Simulation summary

1. Co1 Pt1 Se4 in P2/m, nanosheet, layer count 2: r2SCAN+rVV10 cleavage energy 0.7 J/m2
2. Ge4 Mn1 Ni4 Si2 in I-42m: DFT-r2SCAN density of states within about 0.4 eV of the Fermi level 0.380 states/eV per atom, spin polarisation near the Fermi level -11.29 %, largest spin moment on one atom 4.189 μB, energy of mixing from MnNi4Ge6 and MnNi4Si6 in the I-42m structure -1.573 meV/atom
3. Ga2Al6As5Sb3 in Cm, neutral Sb vacancy (site 2 of 3), 48-atom cell: TM (remark: doubtful) net spin moment of the cell 0.316 μB, largest spin moment on one atom 0.031 μB
4. As2 In1 Rb1 Zn1(100) slab in C2/m, 13.5 Å slab: HISS computed band gap 1.1 eV
5. ordered GaP₀.₅Sb₀.₅(010) slab in Cm, 6.1 Å slab: DFT-HSE06 mean distance to the nearest neighbour 2.425 Å, distance between the film's outermost nuclei 4.822 Å, shortest distance between two atoms 2.320 Å
6. Al1 Ni2 Ta1 in Fm-3m: DFT-PBEsol volume 13 Å³/atom
7. stannite-type Cu₂HgSnTe₄, iron substituting for copper, 1 of 8 replaced: vdW-DF2 (remark: doubtful: it includes the strain energy of another functional's geometry) substitution energy 0.4 eV
8. ilmenite-type zinc metasilicate in R-3, germanium substituting for silicon, 1 of 8 replaced: DFT-HSE06 computed widest gap near the Fermi level 5.703 eV, computed gap between filled and empty levels 5.703 eV